{"compound": "SrNiSO6", "space_group": "P312", "system": "+1% biaxial strain in the (0001) plane, other dimensions held", "method": "r²SCAN", "electron band mass [m0]": 2.79}